* Ti8InC4 (I4/m): mBEEF (remark: doubtful: it includes the strain energy of another functional's geometry) formation energy from the elements -0.74 eV atom⁻¹